Computed values

| Formula | System | Method | Remark | Result |
|---|---|---|---|---|
| Ir(CH3C(O)CHC(CH2)O)(C2H4)2(a) → Ir(C2H4)2(a) + CH3C(O)CHC(CH2)O(a) on iridium (100) | - | harmonic transition-state theory on rev-vdW-DF2 | this method missed its lab check on barriers; a bond is so stretched that an adsorbate may be little more than its pieces; the barrier may be too low, as DFT didn't follow the whole path | log10 of the forward rate constant in s⁻¹ (200 °C) 10.2; log10 of the forward rate constant in s⁻¹ (300 °C) 10.6; log10 of the forward rate constant in s⁻¹ (400 °C) 10.9; log10 of the backward rate constant in s⁻¹ (300 °C, per site at unit coverages) 4.2 |
| reaction MoCp2Cl2* → MoCpCl2* + (Cp)* on Mo(110) precovered with 5.7 CH3 per nm² | 1.75 nm² cell | harmonic transition-state theory on rev-vdW-DF2 | this method missed its lab check on clean surfaces' barriers; an adsorbed state may be short-lived; no saddle, and the path may rise further; may be too fast, as any rise to the separated fragments isn't counted | log10 of the forward rate constant in s⁻¹ (200 °C) 5.8; log10 of the forward rate constant in s⁻¹ (300 °C) 7.1; log10 of the forward rate constant in s⁻¹ (400 °C) 8.1 |